{"formula": "ordered Zr₀.₅Ti₀.₅Zn₂", "sg": "F-43m", "case": "neutral Zn-site vacancy, 24-atom cell, from the pure elements", "xc": "PBEsol", "energy of formation [eV]": 1.8}
{"formula": "Mg₃Ni₄P₄", "sg": "C2/m", "case": "neutral Ni on the Mg site (6-fold site), 33-atom cell, from the pure elements", "xc": "r2SCAN+rVV10", "energy of formation [eV]": 1.2}
{"formula": "PdAgTl2Cl6", "sg": "Fm-3m", "case": "neutral Ag vacancy, 40-atom cell, from the pure elements", "xc": "HSE06", "remark": "doubtful: it includes the strain energy of another functional's geometry", "energy of formation [eV]": -0.1}
{"formula": "Zr3PtCu2Al3", "sg": "P31m", "case": "neutral Pt-on-Al antisite, 27-atom cell, from the pure elements", "xc": "r²SCAN", "energy of formation [eV]": 0.1}
{"formula": "Ga₄SiSr₂Zn₃", "sg": "P-4m2", "case": "neutral Ga-site vacancy (site 1 of 3), 30-atom cell, from the pure elements", "xc": "WC", "remark": "doubtful: it includes the strain energy of another functional's geometry", "energy of formation [eV]": 1.3}
{"formula": "SnGe7C2", "sg": "I-4m2", "case": "neutral Ge vacancy (site 2 of 4), 50-atom cell, from the pure elements", "xc": "PBEsol", "energy of formation [eV]": -0.2}
{"formula": "GaMnPd₂", "sg": "P4/mmm", "case": "neutral Ga on the Pd site, 32-atom cell, from the pure elements", "xc": "PBEsol", "energy of formation [eV]": 0.7}
{"formula": "CaRhCoP2", "sg": "I-4m2", "case": "neutral P-on-Rh antisite, 25-atom cell, from the pure elements", "xc": "MACE-MPA-0 (machine-learned potential)", "energy of formation [eV]": 2.8}
{"formula": "C₄HfTa₄V", "sg": "P2/m", "case": "neutral C-site vacancy (next to 2 Hf, 3 Ta and 1 V), 30-atom cell, from the pure elements", "xc": "r2SCAN-L", "remark": "doubtful: it includes the strain energy of another functional's geometry", "energy of formation [eV]": 2.3}
{"formula": "MgCd3ZnTe5", "sg": "Cm", "case": "neutral Te vacancy (next to 3 Cd and 1 Mg), 30-atom cell, from the pure elements", "xc": "PBEsol", "remark": "doubtful", "energy of formation [eV]": 2.6}
{"formula": "In7GaSe6S2", "sg": "P1", "case": "neutral Se vacancy (site 3 of 6), 32-atom cell, from the pure elements", "xc": "PET-OMat-S (machine-learned potential)", "remark": "doubtful: it includes the strain energy of another functional's geometry", "energy of formation [eV]": 1.9}
{"formula": "Ag₂Pd₂Sr₇", "sg": "Imm2", "case": "neutral Ag-site vacancy (8-fold site), 33-atom cell, from the pure elements", "xc": "SOGGA", "remark": "doubtful: it includes the strain energy of another functional's geometry", "energy of formation [eV]": 0.4}